{"compound": "CuPt-ordered In0.5Ga0.5P", "system": "(0001) biaxial strain, ε_∥ = +3%, ε_⊥ = 0", "method": "DFT (PBEsol)", "lowest ω_opt(Γ) (< 0 if imaginary) [cm-1]": 65.55}
{"compound": "H2MnO2", "system": "two-dimensional (2D) nanosheet", "method": "MACE-MPA-0 (machine-learned potential)", "lowest ω_opt(Γ) (< 0 if imaginary) [cm-1]": 231.1}
{"compound": "cinnabar (mercury(II) sulfide)", "space_group": "P3_221", "method": "revPBE+D3(BJ)", "lowest ω_opt(Γ) (< 0 if imaginary) [cm-1]": 34.95}
{"compound": "ZrNb5", "space_group": "P2/m", "method": "MACE-MPA-0 (machine-learned potential)", "lowest ω_opt(Γ) (< 0 if imaginary) [cm-1]": 69.43}
{"compound": "Mn2Ir3Au3", "space_group": "P-4m2", "method": "MACE-MPA-0 (machine-learned potential)", "lowest ω_opt(Γ) (< 0 if imaginary) [cm-1]": 71.80}
{"compound": "Ti4CrFe2Cu", "space_group": "R3m", "method": "SevenNet-0 (machine-learned potential)", "lowest ω_opt(Γ) (< 0 if imaginary) [cm-1]": 83.80}
{"compound": "GeSSe", "space_group": "P3m1", "method": "r2SCAN+rVV10", "lowest ω_opt(Γ) (< 0 if imaginary) [cm-1]": 150.5}
{"compound": "PbZrO3 (lead(II) zirconate)", "space_group": "P4mm", "system": "+2% equibiaxial strain in (001)", "method": "DFT (PBEsol)", "lowest ω_opt(Γ) (< 0 if imaginary) [cm-1]": -74.94}